HSE06 ΔSCF on r2SCAN+rVV10 geometries run on bare (0001)-oriented β-Si3N4 surface, N atom (bonded to 2 C and Hf) of intact adsorbed Hf(NEtMe)4, surface coverage 0.67 nm⁻² (remark: its lab check passed, but had no case like this; the surface is metastable, as it has a lower form; partly dissociated, with a bond stretched by over 18%) finished: N 1s core-level binding energy (CLBE, from the surface's pre-adsorption vacuum level, aligned to one measured peak) = 403.30 eV, N 1s CLS relative to the substrate component = 0.64 eV